Simulation summary

| compound | symmetry | method | formation energy per atom [eV/atom] | measured |
|---|---|---|---|---|
| monoclinic calcium tungstate | P2/c | PBEsol | -2.70 | CaWO4 (I41/a): formation enthalpy -1624 kJ/mol (298 K) |